Calculated properties

DFT (PBEsol) gives MgTiSnO5 [Cmc21] (remark: doubtful: it includes the strain energy of another functional's geometry) an energy of mixing from MgTi2O5 and MgSn2O5 in the Cmcm structure of 29.00 meV/atom.